DFT results

When a Pb adatom on W(110) is calculated with RPBE (remark: the same calculation in r2SCAN+rVV10 missed its lab check on barriers), the lowest hopping diffusion barrier is 0.268 eV. When a Ti adatom on Nb(110) is calculated with PBEsol (remark: the same calculation in r2SCAN+rVV10 missed its lab check on barriers; functionals disagree on its spin), the lowest hopping diffusion barrier is 0.193 eV. When a single copper adatom on Al(111) whose surface layer is a quarter Pd is calculated with RPBE (remark: not checked against measurements; a lower route may have been missed; a lower site may have been missed; the adatom is metastable, as it's lower once it enters or rearranges the surface; the adatom is partly embedded, or the surface buckles under it; probably depends on the cell's size; the added element's arrangement is assumed), the lowest hopping diffusion barrier is 0.415 eV and the Ea (exchange mechanism, adatom with surface atom) is 0.213 eV. We ran r²SCAN+rVV10 on a single C adatom on a MoSe2 monolayer (remark: this method missed its lab check on barriers; the adatom is metastable, as it's lower once it enters or rearranges the surface; it may sink or react before it hops) and found that its lowest hopping diffusion barrier is 2.178 eV. We ran r²SCAN+rVV10 on a single Ag adatom on bare anatase TiO2(101) (remark: this method missed its lab check on barriers; a lower route may have been missed) and found that its lowest hopping diffusion barrier is 0.784 eV.